Computed values

| crystal | case | method | remark | desorption energy [eV] |
|---|---|---|---|---|
| otherwise clean GaAs(111)B-2×2 | reaction C2H5* → C2H5(g) (desorption of a radical) at a surface As adatom, a neighbouring As bears nothing, 1.66 nm² cell | rev-vdW-DF2//r2SCAN+rVV10 | not checked against measurements | 0.81 |
| H-terminated GaN(0001)-(2×2) with N adatoms | reaction H* → H(g) (desorption of a radical) at a surface N adatom, 1.05 nm² cell | r2SCAN+rVV10 | not checked against measurements | 4.85 |